Calculated properties

At the HSE06+D3(BJ) level, the neutral selenium self-interstitial (Seᵢ) in S1 Se7 Sn2 Ti2 [P3m1] (supercell size: 36 atoms) (remark: doubtful: the cells may differ in a second way, such as a distortion that only some of them made, so their differences needn't come from the stated change) shows a theoretical gap between the highest occupied and lowest unoccupied levels of 0.000 eV.
According to GGA-PBEsol, the neutral lead vacancy (V_{Pb}) (site 1 of 4) in Cd1 Pb6 S8 Sn1 [P2/m] (supercell size: 32 atoms) has a theoretical gap between the highest occupied and lowest unoccupied levels of 0.000 eV.
According to DFT-LDA, neutral fluorine in an interstitial position (Fᵢ) in zinc-blende ZnPo (supercell size: 32 atoms) has a theoretical gap between the highest occupied and lowest unoccupied levels of 0.000 eV.
At the MN15 level, substitutional arsenic on the tellurium site (As_{Te}) (next to 3 Ba, 2 Ca and 1 Sr) in Ba2 Ca1 Sr1 Te4 [P2/m] (4.17% As doping) shows a theoretical gap between the highest occupied and lowest unoccupied levels of 2.708 eV, a net spin magnetic moment per cell of 1 Bohr magnetons and a max. atomic spin moment m_s of 0.352 Bohr magnetons.
According to r2SCAN+rVV10, the neutral germanium self-interstitial (Geᵢ) in Ge2 Hf1 O8 Ti1 [Cm] (supercell size: 36 atoms) has a theoretical gap between the highest occupied and lowest unoccupied levels of 0.561 eV.
At the HSE06 hybrid DFT level, Mo substituting for Nb in Cu3Nb2O8 [P-1] (1 in 4) (remark: not the ground state) shows a theoretical gap between the highest occupied and lowest unoccupied levels of 0.541 eV, a net spin magnetic moment per cell of 5 Bohr magnetons and a max. atomic spin moment m_s of 0.736 Bohr magnetons.
According to WC, substitutional calcium on the zinc site (Ca_{Zn}) in stannite-type Cu₂ZnSnS₄ (on 1 of 4 sublattice sites) has a theoretical gap between the highest occupied and lowest unoccupied levels of 0.023 eV.
At the r2SCAN meta-GGA level, substitutional gold on the zinc site (Au_{Zn}) in Ru1 Zn2 Zr3 [P3̄m1] (on 1 of 12 sublattice sites) shows a theoretical gap between the highest occupied and lowest unoccupied levels of 0.000 eV.